DFT results

Crystal	Case	Theory	Remark	Segregation energy from the sixth atomic layer to the second atomic layer (a fourfold site next to one cation) (negative if favourable) [eV]
mixed-dimer (2×4) reconstruction of clean InP(001)	neutral Be atom on In's site, 2.77 nm² cell	rev-vdW-DF2//r2SCAN+rVV10	r2SCAN+rVV10 missed its lab check; includes a rearrangement of the surface	0.22
mixed-dimer (2×4) reconstruction of clean InP(001)	neutral Zn atom on In's site, 2.77 nm² cell	RPBE//r2SCAN+rVV10	r2SCAN+rVV10 missed its lab check; includes a rearrangement of the surface	-0.10